C20H28CoN4O12 (space group P-1) was studied in r2SCAN+rVV10, where its nearest neighbours (H–O) equals 0.97 Å, its nearest neighbours (N–H) equals 1.01 Å, its nearest neighbours (H–C) equals 1.08 Å, its nearest neighbours (C–O) equals 1.24 Å, its nearest neighbours (N–C) equals 1.33 Å and its nearest neighbours (C–C) equals 1.38 Å. monoclinic Ni3 Ru1 Si4 (space group Pm) was studied in r2SCAN, where its permittivity at 633 nm (ε1) equals 8.1 and its permittivity at 633 nm (ε2) equals 19. C9H16N2O4S (space group P21) was studied in r2SCAN with spin–orbit coupling, where its valence spin splitting equals 7 meV and its conduction spin splitting equals 0.00 meV. Within r2SCAN+rVV10, rhombohedral Br1 Ca1 S1 Tl1 (space group R3m) is found to have a hole mass (in the ab plane) of 1.2 m_e and a hole mass (along c) of 0.33 m_e. tetragonal Nd1 P2 Rh2 (space group P4/nmm) was studied in r2SCAN, where its permittivity at 633 nm (ε1) equals 2.0 and its permittivity at 633 nm (ε2) equals 18. Within HSE06, triclinic F6 H3 O4 S1 Sb1 (space group P-1) is found to have a calculated band gap of 6.77 eV. hexagonal Au2 Ga2 Sn1 (space group P63/mmc) was studied in r2SCAN, where its elastic constant (C11) equals 115 GPa, its elastic constant (C12) equals 81.5 GPa, its elastic constant (C13) equals 59.2 GPa, its elastic constant (C33) equals 160 GPa and its elastic constant (C44) equals 29.7 GPa. cubic Cs2ReF6 (cesium hexafluororhenate(IV)) (space group Fm-3m) was studied in r2SCAN shifted to the HSE06 gap, where its refractive index at long wavelengths equals 1.51, its electronic permittivity equals 2.28, its refractive index at 589 nm equals 1.52, its Abbe number equals 75, its onset of direct absorption at 1 per μm equals 4.22 eV and its calculated onset above band gap equals 0.07 eV. orthorhombic Al4 Ni1 Pd1 Sr2 (space group Amm2) was studied in r2SCAN, where its shear modulus equals 37.9 GPa, its Young's modulus equals 93.5 GPa, its Poisson ratio equals 0.23, its density equals 4.29 g/cm³, its hydrostatic bulk modulus equals 56.1 GPa and its universal anisotropy index equals 0.62. Within r2SCAN, orthorhombic Au5 In1 Zn1 (space group Cmcm) is found to have a nearest neighbours (Au–Zn) of 2.64 Å and a nearest neighbours (Au–In) of 2.72 Å. Within r2SCAN, trigonal La1 P3 Y2 (space group P-3m1) is found to have a mean Bader basin volume (La) of 21.6 Å³, a mean Bader basin volume (Y) of 15.3 Å³ and a mean Bader basin volume (P) of 31.7 Å³. Within r2SCAN shifted to the HSE06 gap, TaNbO2N2 (space group C2/m) is found to have an onset of direct absorption at 1 per μm of 3.21 eV, a calculated onset above band gap of 0.16 eV, an onset of direct absorption at 10 per μm of 3.33 eV, a direct absorption at 589 nm of 0.00 per μm and an efficiency of an ideal solar cell 0.5 μm thick by direct absorption of 2.8 %. rhombohedral Al2 Cl8 Li1 Rb1 (space group R-3) was studied in r2SCAN+rVV10, where its hole mass (in the ab plane) equals 10 m_e and its hole mass (along c) equals 6.6 m_e. orthorhombic Ba1 F4 V1 (space group Cmcm) was studied in r2SCAN+U, where its elastic constant (C44) equals 14.0 GPa, its elastic constant (C55) equals 33.7 GPa and its elastic constant (C66) equals 10.3 GPa. Within r2SCAN, hexagonal Ru3 Th7 (space group P63mc) is found to have a formation energy of -0.42 eV per atom. As measured, it has a formation enthalpy of -505.4 kJ/mol (hexagonal, 298 K). tetragonal Ag3 Al4 Ga1 Sr2 (space group P-4m2) was studied in r2SCAN, where its interband ε2 (3 eV) equals 9.4 and its interband ε2 (5 eV) equals 4.2.